At the HSE06 level, CuAg2Sn (space group I4/mmm) shows a lowest zone-center optical phonon frequency (negative if imaginary) of 77.59 cm-1.

At the r²SCAN+rVV10 level, WTiMo2Te8 (space group Pmm2) (at 1 GPa) shows a lowest zone-center optical phonon frequency (negative if imaginary) of 26.65 cm-1.

According to HSE06, CaInO$_2$Br (space group C2/m) has a mass per unit volume of 4.629 g/cm3, a mean nearest-neighbor separation of 2.305 Å, an a-axis length of 11.17 Å, a lattice parameter b of 3.994 Å, a c-axis length of 8.809 Å and an interaxial angle β in the conventional cell of 103.0 degrees.

At the EAM (force field) level, Zr$_2$Al (space group I4/mcm) (+3% [100] uniaxial strain) (remark: without LO-TO splitting) shows a highest phonon wavenumber at q = 0 (without LO–TO splitting) of 358 cm-1.